First-principles data

Q: What does r2SCAN give for Cd$_{4}$SSe$_{2}$Te [P-4m2, No. 115]?
A: The hole effective mass m$_{h}$* harmonically averaged over directions is 0.258 m_0.

Task: estimate the mTASK result for WSr$_{2}$BaO$_{6}$ [C2/m, No. 12].
Answer: hole effective mass m$_{h}$* harmonically averaged over directions 3.243 m_0

Q: What does r2SCAN+rVV10 give for ZrCu$_{2}$MgTe$_{4}$ [I-42m, No. 121]?
A: The hole effective mass m$_{h}$* harmonically averaged over directions is 0.997 m_0.

Q: What does LDA give for KBrI2 [P63/mmc] (remark: doubtful)?
A: The hole effective mass m$_{h}$* harmonically averaged over directions is 1.409 m_0.